Crystal, Space group, Method, Remark, Result
SrReH9, "P6_3/mmc, hexagonal", DFT-r2SCAN, -, energy offset between the first and second valence bands 0.00 eV
CrMn2Rh, "P4/mmm, tetragonal", DFT-r2SCAN, "metallic, and in good metals electrons carry most of the heat", B/G ratio 1.66; longitudinal wave velocity 5.56 km s⁻¹; transverse sound velocity 3.21 km s⁻¹; average sound velocity 3.57 km s⁻¹; TD 440 K; minimum lattice thermal conductivity 1.1 W/mK